Computed values

1. hydroxyl-covered wurtzite-type ZnO(0001) bearing 5.6 bridge-bonded OH groups per square nanometer, surface Zn atom (bonded to 3 O, and to O of the adsorbate; 1.2 Å below the adsorbate-free surface's top heavy atom; one of 2 alike) beside intact adsorbed H2O2, θ = 0.92 nm⁻²: PBEsol ΔSCF on r2SCAN+rVV10 geometries (remark: the slab has an unscreened polarization field; the slab's own field lowers the top's lines by roughly 0.2 eV against the substrate's; at best metastable, as a reacted form is lower; a bond of the surface opens) Zn 2p3/2 binding energy shift relative to the substrate peak 0.06 eV